| Crystal | Functional | Remark | Result |
|---|---|---|---|
| Ba$_{2}$NF(0001) on top of SrMg$_{2}$N$_{2}$(0001) | r²SCAN+rVV10 | - | interfacial work of separation 0.59 J m-2; minimum interfacial distance 1.95 Å; interfacial dipole -0.77 eV |
| LiPb(11-20) on top of MoB$_{2}$(10-14) | r²SCAN+rVV10 | - | interfacial work of separation 1.77 J m-2; minimum interfacial distance 2.29 Å; contact potential difference -1.02 eV |
| W(110)/In$_{2}$O$_{3}$(01−12) (corundum structure) interface | r²SCAN+rVV10 | the interface didn't stay intact; this method failed a lab check: a work of adhesion's change between two substrates | interfacial work of separation 2.93 J m-2; work of adhesion (capped at twice the metal surface energy) 2.93 J m-2; contact angle (CA) 105 deg |
| F-43m AlP(110) on Pnma LaRhO3(100) | r²SCAN+rVV10 | - | interfacial work of separation 2.52 J m-2; minimum interfacial distance 1.90 Å; interfacial dipole 1.29 eV |
| Imma Zn2SnO4(010) [spinel (110)] on P-4m2 AlInAs2(112) [zincblende (110)] | r²SCAN+rVV10 | - | interfacial work of separation 2.12 J m-2; minimum interfacial distance 1.76 Å; interfacial dipole -0.39 eV |
| MnAl(001) on top of rhombohedral BaTiO$_{3}$(11-20) | r²SCAN+rVV10 | this method failed a lab check: work of separation | interfacial work of separation 1.73 J m-2 |
| P-6m2 NbN(10-12) on Pm-3m ErMg(100) | r²SCAN+rVV10 | - | interfacial work of separation 4.06 J m-2; minimum interfacial distance 2.18 Å; contact potential difference 0.95 eV |
| potassium hexachloroplatinate (100)/Cu2CdSiSe4(110) | r²SCAN+rVV10 | - | interfacial work of separation 0.22 J m-2; minimum interfacial distance 2.68 Å; interfacial dipole -1.12 eV |
| Cr(110) on top of BaTe$_{3}$(100) | r²SCAN+rVV10 | this method failed a lab check: work of separation | interfacial work of separation 2.39 J m-2 |
| NiAl(110)/NbB(111) (CrB structure) interface | r²SCAN+rVV10 | - | interfacial work of separation 3.64 J m-2; work of adhesion (capped at twice the metal surface energy) 3.64 J m-2; contact angle (CA) 35 deg; interfacial spacing d 1.70 Å |
| ThP(100) on top of PtSn$_{2}$(111) | r²SCAN+rVV10 | - | interfacial work of separation 1.34 J m-2; minimum interfacial distance 2.69 Å; contact potential difference -1.41 eV |
| P-6m2 MoC(10-10) on R-3m Ge4As2Te7(0001) | r²SCAN+rVV10 | this method failed a lab check: work of separation | interfacial work of separation 0.72 J m-2 |
| Cr$_{2}$AlC(10-10) on top of Ba$_{2}$ZnO$_{3}$(010) | r²SCAN+rVV10 | this method failed a lab check: work of separation | interfacial work of separation 1.30 J m-2 |
| Ta$_{3}$B$_{2}$(100) on top of Sr$_{2}$ZnN$_{2}$(110) | r²SCAN+rVV10 | this method failed a lab check: work of separation | interfacial work of separation 2.59 J m-2 |
| YPd$_{3}$(100) on top of HfSe$_{3}$(001) | r²SCAN+rVV10 | this method failed a lab check: work of separation | interfacial work of separation 1.69 J m-2 |
| GaAsO$_{4}$(0001) on top of Mg$_{2}$Sn(111) | r²SCAN+rVV10 | - | interfacial work of separation 2.24 J m-2; minimum interfacial distance 1.89 Å |
| hexagonal MoTe$_{2}$(0001) on top of MgSe$_{2}$(110) | r²SCAN+rVV10 | - | interfacial work of separation 0.32 J m-2; minimum interfacial distance 2.89 Å; interfacial dipole -0.36 eV |
| Fd-3m LuRh2(100) on Pnma IrGe(001) | r²SCAN+rVV10 | - | interfacial work of separation 3.40 J m-2; minimum interfacial distance 2.34 Å; contact potential difference -1.34 eV |
| Sc$_{3}$InN(110) on top of Cu$_{2}$HgGeS$_{4}$(110) | r²SCAN+rVV10 | this method failed a lab check: work of separation | interfacial work of separation 3.02 J m-2 |
| Pm-3m CoGa(110) on Pm-3m NiAl(110) | r²SCAN+rVV10 | - | interfacial work of separation 3.90 J m-2; minimum interfacial distance 2.44 Å; contact potential difference 0.13 eV |
| CoSi(100) on top of cubic GeTe(100) | r²SCAN+rVV10 | this method failed a lab check: work of separation | interfacial work of separation 1.71 J m-2 |
| YNiBi(110) on top of CdTe(110) | r²SCAN+rVV10 | - | interfacial work of separation 1.42 J m-2; minimum interfacial distance 2.64 Å; interfacial dipole -0.33 eV |
| InGa$_{3}$N$_{4}$(010) [wurtzite (11-20)] on top of AlInAs$_{2}$(100) [zincblende (110)] | r²SCAN+rVV10 | - | interfacial work of separation 1.50 J m-2; minimum interfacial distance 1.83 Å; interfacial dipole -0.31 eV |
| R-3m As(0001) on Pm-3n V3Sn(100) | r²SCAN+rVV10 | - | interfacial work of separation 2.18 J m-2; minimum interfacial distance 2.41 Å; contact potential difference 0.77 eV |
| Na(110)/TiSi$_{2}$(001) (C54 structure) interface | r²SCAN+rVV10 | - | interfacial work of separation 0.93 J m-2; work of adhesion (capped at twice the metal surface energy) 0.53 J m-2; contact angle (CA) 0 deg; interfacial spacing d 2.69 Å |
| Ac(110) on top of ScAlN$_{2}$(110) [wurtzite (10-10)] | r²SCAN+rVV10 | this method failed a lab check: work of separation | interfacial work of separation 1.54 J m-2 |
| GdInO$_{3}$(10-10) on top of InI(001) | r²SCAN+rVV10 | - | interfacial work of separation 0.79 J m-2; minimum interfacial distance 2.14 Å; interfacial dipole -1.51 eV |
| PdAs$_{2}$(100) on top of ZrSi$_{2}$(010) | r²SCAN+rVV10 | - | interfacial work of separation 2.70 J m-2; minimum interfacial distance 2.64 Å |
| CaZn$_{2}$As$_{2}$(0001) on top of cubic HfO$_{2}$(111) | r²SCAN+rVV10 | - | interfacial work of separation 0.54 J m-2; minimum interfacial distance 2.04 Å; interfacial dipole 0.83 eV |
| CuPd(110) on SrF2(111) (fluorite structure) | r²SCAN+rVV10 | this method failed a lab check: a work of adhesion's change between two substrates | interfacial work of separation 0.57 J m-2; work of adhesion (capped at twice the metal surface energy) 0.57 J m-2; contact angle (CA) 135 deg |
| NaN$_{3}$(11-20) on top of HfS$_{2}$(0001) | r²SCAN+rVV10 | - | interfacial work of separation 0.21 J m-2; minimum interfacial distance 3.01 Å; interfacial dipole 0.02 eV |
| Sn(110) on top of PtS$_{2}$(0001) | r²SCAN+rVV10 | this method failed a lab check: work of separation | interfacial work of separation 0.44 J m-2 |